Calculated properties

compound & space group & system & theory & result \\
\hline
rhombohedral Mg$_{3}$Zn$_{4}$S$_{2}$Se$_{5}$ & R3m, #160 & neutral V$_\text{Mg}$ defect (next to 1 S and 3 Se), 42-atom simulation cell, with respect to the elemental phases & PET-OMat-S (machine-learned potential) & defect formation enthalpy ΔH$_{f}$ 4.35 eV \\
tetragonal Sr$_{4}$BiTe$_{2}$Br & I4/mmm, #139 & - & PBEsol & bulk modulus 31 GPa \\
triclinic Sn$_{3}$PtS$_{4}$Se$_{4}$ & P1, #1 & - & r2SCAN+D3(BJ) & unit cell dimension a 3.713 angstrom; unit-cell edge length b 6.416 angstrom; lattice constant c 12.46 angstrom \\
orthorhombic BaMgS$_{2}$ (barium magnesium sulfide) & Pnma, #62 & (100) surface, t$_{film}$ = 3.6 Å & HISS+SOC & E$_{vac}$ − E$_{CBM}$ 2.03 eV \\
monoclinic Li$_{8}$Te$_{3}$SeO$_{16}$ & P2, #3 & - & DD-PBE0 & calculated band gap 5.01 eV \\
monoclinic MoBr$_{4}$ (molybdenum tetrabromide) & C2/m, #12 & - & HSE12s & calculated band gap 0.00 eV \\
rhombohedral intermetallic FeCo$_{4}$Ni$_{3}$ & R3m, #160 & - & MACE-MPA-0 (machine-learned potential) & lowest zone-center optical phonon frequency (negative if imaginary) 53.88 1/cm \\
Po2Bi2S & R-3m & sheet, 2 layers & HSE06+D3 & calculated E$_{g}$^dir 0.864 eV; hole effective mass (harmonic mean over directions) 0.238 m_e \\